Calculated properties

Formula; Symmetry; Theory; Result
Nb6Al7; R-3m; r2SCAN; "ħω_p 3.44 eV; root-mean-square Fermi velocity 3.28 ×10⁵ m/s; product of resistivity and mean free path 14.8 ×10⁻¹⁶ Ω m²; minimum unscreened plasma frequency 3.26 eV; ωp,max 3.53 eV; ρ0λ along the best axis 14.2 ×10⁻¹⁶ Ω m²"
Ba2Sr2Zn3Si5; P-6m2; r2SCAN; "ħω_p 3.18 eV; root-mean-square Fermi velocity 6.04 ×10⁵ m/s; product of resistivity and mean free path 32.0 ×10⁻¹⁶ Ω m²; minimum unscreened plasma frequency 0.12 eV; ωp,max 3.90 eV; ρ0λ along the best axis 21.3 ×10⁻¹⁶ Ω m²"
Sr3Pd3Zn; C2/m; r2SCAN; "ħω_p 2.76 eV; root-mean-square Fermi velocity 4.56 ×10⁵ m/s; product of resistivity and mean free path 32.3 ×10⁻¹⁶ Ω m²; minimum unscreened plasma frequency 2.49 eV; ωp,max 2.99 eV; ρ0λ along the best axis 28.2 ×10⁻¹⁶ Ω m²"
ZrPd7; I4/mmm; r2SCAN; "ħω_p 4.26 eV; root-mean-square Fermi velocity 4.05 ×10⁵ m/s; product of resistivity and mean free path 13.2 ×10⁻¹⁶ Ω m²; minimum unscreened plasma frequency 3.48 eV; ωp,max 4.59 eV; ρ0λ along the best axis 11.5 ×10⁻¹⁶ Ω m²"
Ca3SbO6; R-3; r2SCAN; "ħω_p 1.00 eV; root-mean-square Fermi velocity 0.86 ×10⁵ m/s; product of resistivity and mean free path 44.0 ×10⁻¹⁶ Ω m²; minimum unscreened plasma frequency 0.88 eV; ωp,max 1.05 eV; ρ0λ along the best axis 40.2 ×10⁻¹⁶ Ω m²"
Fe5Ni; P4/mmm; r2SCAN; "ħω_p 6.61 eV; root-mean-square Fermi velocity 5.45 ×10⁵ m/s; product of resistivity and mean free path 7.88 ×10⁻¹⁶ Ω m²; minimum unscreened plasma frequency 6.28 eV; ωp,max 6.77 eV; ρ0λ along the best axis 6.79 ×10⁻¹⁶ Ω m²"
Ba2GaBi3; Pmm2; r2SCAN+rVV10; "ħω_p 2.93 eV; root-mean-square Fermi velocity 4.90 ×10⁵ m/s; product of resistivity and mean free path 30.1 ×10⁻¹⁶ Ω m²; minimum unscreened plasma frequency 2.79 eV; ωp,max 3.04 eV; ρ0λ along the best axis 27.6 ×10⁻¹⁶ Ω m²"
Cu3SbS2; C2/m; r2SCAN; "ħω_p 3.23 eV; root-mean-square Fermi velocity 3.83 ×10⁵ m/s; product of resistivity and mean free path 19.3 ×10⁻¹⁶ Ω m²; minimum unscreened plasma frequency 2.02 eV; ωp,max 3.99 eV; ρ0λ along the best axis 13.4 ×10⁻¹⁶ Ω m²"
CaSc5Al3; P6_3/mcm; r2SCAN; "ħω_p 2.16 eV; root-mean-square Fermi velocity 2.35 ×10⁵ m/s; product of resistivity and mean free path 28.1 ×10⁻¹⁶ Ω m²; minimum unscreened plasma frequency 1.71 eV; ωp,max 2.86 eV; ρ0λ along the best axis 15.4 ×10⁻¹⁶ Ω m²"
La3Cu9Zn2; Immm; r2SCAN; "ħω_p 3.71 eV; root-mean-square Fermi velocity 4.46 ×10⁵ m/s; product of resistivity and mean free path 16.9 ×10⁻¹⁶ Ω m²; minimum unscreened plasma frequency 3.22 eV; ωp,max 4.29 eV; ρ0λ along the best axis 13.1 ×10⁻¹⁶ Ω m²"
BaPt3P; P4/nmm; r2SCAN; "ħω_p 3.57 eV; root-mean-square Fermi velocity 4.52 ×10⁵ m/s; product of resistivity and mean free path 19.2 ×10⁻¹⁶ Ω m²; minimum unscreened plasma frequency 3.49 eV; ωp,max 3.74 eV; ρ0λ along the best axis 15.9 ×10⁻¹⁶ Ω m²"
YNi5P2; Immm; r2SCAN; "ħω_p 3.16 eV; root-mean-square Fermi velocity 2.59 ×10⁵ m/s; product of resistivity and mean free path 14.8 ×10⁻¹⁶ Ω m²; minimum unscreened plasma frequency 2.88 eV; ωp,max 3.45 eV; ρ0λ along the best axis 12.9 ×10⁻¹⁶ Ω m²"
SrAg2Sn2; I4/mmm; r2SCAN; "ħω_p 6.48 eV; root-mean-square Fermi velocity 10.2 ×10⁵ m/s; product of resistivity and mean free path 12.5 ×10⁻¹⁶ Ω m²; minimum unscreened plasma frequency 4.85 eV; ωp,max 7.15 eV; ρ0λ along the best axis 10.6 ×10⁻¹⁶ Ω m²"
YScMg; Cmcm; r2SCAN; "ħω_p 2.66 eV; root-mean-square Fermi velocity 3.04 ×10⁵ m/s; product of resistivity and mean free path 22.8 ×10⁻¹⁶ Ω m²; minimum unscreened plasma frequency 1.67 eV; ωp,max 3.21 eV; ρ0λ along the best axis 16.0 ×10⁻¹⁶ Ω m²"
SrSc2Ir9; R-3m; r2SCAN; "ħω_p 3.12 eV; root-mean-square Fermi velocity 2.50 ×10⁵ m/s; product of resistivity and mean free path 13.8 ×10⁻¹⁶ Ω m²; minimum unscreened plasma frequency 3.08 eV; ωp,max 3.13 eV; ρ0λ along the best axis 13.6 ×10⁻¹⁶ Ω m²"
YPtSi3; P2/m; r2SCAN; "ħω_p 3.82 eV; root-mean-square Fermi velocity 6.76 ×10⁵ m/s; product of resistivity and mean free path 24.5 ×10⁻¹⁶ Ω m²; minimum unscreened plasma frequency 2.39 eV; ωp,max 4.64 eV; ρ0λ along the best axis 17.5 ×10⁻¹⁶ Ω m²"
Ba2Mg15Al2; R-3m; r2SCAN; "ħω_p 2.90 eV; root-mean-square Fermi velocity 4.96 ×10⁵ m/s; product of resistivity and mean free path 31.6 ×10⁻¹⁶ Ω m²; minimum unscreened plasma frequency 2.69 eV; ωp,max 3.28 eV; ρ0λ along the best axis 25.5 ×10⁻¹⁶ Ω m²"
BaAu2SnBi; I-4m2; r2SCAN+rVV10; "ħω_p 4.04 eV; root-mean-square Fermi velocity 6.71 ×10⁵ m/s; product of resistivity and mean free path 21.6 ×10⁻¹⁶ Ω m²; minimum unscreened plasma frequency 3.25 eV; ωp,max 4.38 eV; ρ0λ along the best axis 18.4 ×10⁻¹⁶ Ω m²"
La2IrZnC; P4/mmm; r2SCAN; "ħω_p 4.21 eV; root-mean-square Fermi velocity 5.12 ×10⁵ m/s; product of resistivity and mean free path 15.6 ×10⁻¹⁶ Ω m²; minimum unscreened plasma frequency 4.08 eV; ωp,max 4.46 eV; ρ0λ along the best axis 13.8 ×10⁻¹⁶ Ω m²"
YHfZr2N4; R3m; r2SCAN; "ħω_p 6.55 eV; root-mean-square Fermi velocity 8.47 ×10⁵ m/s; product of resistivity and mean free path 10.5 ×10⁻¹⁶ Ω m²; minimum unscreened plasma frequency 5.89 eV; ωp,max 6.86 eV; ρ0λ along the best axis 9.38 ×10⁻¹⁶ Ω m²"
bcc neodymium; -; r2SCAN; "ħω_p 4.92 eV; root-mean-square Fermi velocity 4.88 ×10⁵ m/s; product of resistivity and mean free path 10.7 ×10⁻¹⁶ Ω m²; spin polarization of the current 21 %"
PdSi2; Cmce; r2SCAN; "ħω_p 4.80 eV; root-mean-square Fermi velocity 6.40 ×10⁵ m/s; product of resistivity and mean free path 15.6 ×10⁻¹⁶ Ω m²; minimum unscreened plasma frequency 3.67 eV; ωp,max 5.35 eV; ρ0λ along the best axis 13.8 ×10⁻¹⁶ Ω m²"
CsAgPaSe4; P2_1/m; r2SCAN+rVV10; "ħω_p 2.28 eV; root-mean-square Fermi velocity 6.88 ×10⁵ m/s; product of resistivity and mean free path 66.0 ×10⁻¹⁶ Ω m²; minimum unscreened plasma frequency 0.03 eV; ωp,max 3.95 eV; ρ0λ along the best axis 22.0 ×10⁻¹⁶ Ω m²"
Zr2TiAl; Fm-3m; r2SCAN; "ħω_p 3.37 eV; root-mean-square Fermi velocity 3.34 ×10⁵ m/s; product of resistivity and mean free path 15.5 ×10⁻¹⁶ Ω m²; spin polarization of the current -35 %"